Computed values

Compound & System & Functional & Remark & Nuclear quadrupole coupling constant C_Q of ⁶⁷Zn [MHz] & η (EFG) \\
\hline
InGaZnO4 (amorphous) & Zn atom (bonded to 4 O; to 5 O without the defect; 3.99 Å from the defect) at interstitial H (charge -1; as H on metal; nearest metals Ga at 1.6 Å, Zn at 1.8 Å, Zn at 2.9 Å, Zn at 3.2 Å and Zn at 3.3 Å) & DFT (r2SCAN) & such values missed their lab check; a learned potential made the glass; the structure isn't a minimum in HSE06; usually not the lowest form at this charge & 19.3 & 0.21 \\